First-principles data

When LaScP₂ (lanthanum scandium phosphide) (P4/mmm) is calculated with WC (remark: doubtful: it includes the strain energy of another functional's geometry), the energy of mixing ΔE_mix (reference states: LaP and ScP, both in space group Fm3̄m) is 188.9 meV/atom.